Cd3SSe2 [#9]
functional: r²SCAN
average distance d_avg from Cd to the 4 nearest atoms: 2.621 Å

ZnCdS2 [#6]
functional: HSE
average distance d_avg from Cd to the 4 nearest atoms: 2.537 Å
average distance d_avg from Zn to the 4 nearest atoms: 2.365 Å

CdHgZn8Se6Te4 [#5]
functional: HSE
average distance d_avg from Cd to the 4 nearest atoms: 2.721 Å
average distance d_avg from Hg to the 4 nearest atoms: 2.733 Å

Mg2ZnCdS4 [#8]
functional: HSE
average distance d_avg from Cd to the 4 nearest atoms: 2.534 Å
average distance d_avg from Zn to the 4 nearest atoms: 2.373 Å

ZnCdHg3STe4 [Cm]
functional: r²SCAN
average distance d_avg from Cd to the 4 nearest atoms: 2.763 Å
average distance d_avg from Zn to the 4 nearest atoms: 2.586 Å

MgCd2ZnTe4 [Cm]
functional: GGA-PBEsol
average distance d_avg from Cd to the 4 nearest atoms: 2.804 Å
average distance d_avg from Mg to the 4 nearest atoms: 2.773 Å

Mg3Cd3SSe5 [#8]
functional: r²SCAN
average distance d_avg from Cd to the 4 nearest atoms: 2.635 Å
average distance d_avg from Mg to the 4 nearest atoms: 2.556 Å

Zn5CdS2SeTe3 [#8]
functional: HSE
average distance d_avg from Cd to the 4 nearest atoms: 2.607 Å
average distance d_avg from Zn to the 4 nearest atoms: 2.550 Å

Zn5Cd3S2Se4Te2 [#8]
functional: HSE
average distance d_avg from Cd to the 4 nearest atoms: 2.650 Å
average distance d_avg from Zn to the 4 nearest atoms: 2.514 Å

Ag2CdHg3Al2S8 [#5]
functional: HSE
average distance d_avg from Cd to the 4 nearest atoms: 2.511 Å
average distance d_avg from Hg to the 4 nearest atoms: 2.597 Å

Zn3Cd5S8 [#6]
functional: HSE
average distance d_avg from Cd to the 4 nearest atoms: 2.537 Å
average distance d_avg from Zn to the 4 nearest atoms: 2.377 Å

Cd3HgS4 [#38]
functional: r²SCAN
average distance d_avg from Cd to the 4 nearest atoms: 2.553 Å